Simulation summary

- Ga1 N1, nickel in an interstitial position, in the lowest form on its migration path: GGA-PBEsol (remark: a rival form or path lies close; not checked against measurements) V$_{rel}$ (q = +2, E$_F$ = VBM) 10.5 Å^3, relaxation volume in charge state +2 with the Fermi level at the conduction band minimum 21.7 Å^3